DFT results

Calculations on Se-doped BP (F-43m, 6.25% of P sites substituted, 2.7×10²¹ cm⁻³) (without spin-orbit coupling, periodic arrangement of neutral dopant atoms, undoped bulk r2SCAN cell dimensions) with HSE06 on r²SCAN geometries (remark: not checked against measurements) yield a Fermi level position with respect to the conduction band edge (EF − Ec) of 0.467 eV.